We ran TASK on a two-dimensional crystal of HfTeHI in R3m, #160 (2-layer slab) (remark: doubtful) and found that its electron affinity is 1.83 eV.
We ran HSE06 on the Cs2NaVO4(010) surface in P21/m, #11 (thickness t = 6.1 Å) and found that its electron affinity is 0.82 eV.
When the ordered In0.8Al0.2P0.8Sb0.2(11-20) surface in Cm, #8 (thickness t = 6.3 Å) is calculated with PBEsol, the electron affinity is 4.69 eV.
When the Pb4SnS3Se2(010) surface in Cm, #8 (thickness t = 6.3 Å) is calculated with HSE06, the electron affinity is 3.67 eV.
When a two-dimensional crystal of ordered SnSe1.5Te0.5 in Pmn21, #31 (2-layer slab) is calculated with LDA (remark: doubtful), the electron affinity is 5.43 eV.
We ran HSE06 on the Ge3SSeTe(010) surface in Cm, #8 (thickness t = 4.0 Å) and found that its electron affinity is 3.72 eV.
When the (110) surface of K5AuCl4 in C2/m (12.6 Å film) is calculated with HSE12s+SOC, the electron affinity is 1.53 eV.
When the BeZn2SeTe2(11-20) surface in P3m1, #156 (thickness t = 8.2 Å) is calculated with LDA, the electron affinity is 3.78 eV.
When the Ba2ThAg2Se5(010) surface in C2/m, #12 (thickness t = 6.5 Å) is calculated with PBEsol, the electron affinity is 3.48 eV.
We ran HSE06 on the MgTlO6I(11-20) surface in P312, #149 (thickness t = 7.8 Å) and found that its electron affinity is 6.54 eV.
When the Sr2Sc2O5(010) surface in C2/m, #12 (thickness t = 4.1 Å) is calculated with HISS, the electron affinity is 1.15 eV.
We ran N12-SX on the LiLa2O3H(010) surface in Immm, #71 (thickness t = 9.3 Å) and found that its electron affinity is 1.20 eV.
We ran PBEsol on the (11-20) surface of LaAuSn in P63mc (4.8 Å film) and found that its electron affinity is 3.60 eV.
When the CaAg2SiSe4(100) surface in I222, #23 (thickness t = 3.5 Å) is calculated with r2SCAN+D3(BJ), the electron affinity is 3.54 eV.
When the BaGaAlTe4(100) surface in P4/nbm, #125 (thickness t = 12.6 Å) is calculated with HSE06, the electron affinity is 3.75 eV.
When the (100) surface of HfSe in I41md (10.6 Å film) is calculated with LDA, the electron affinity is 4.32 eV.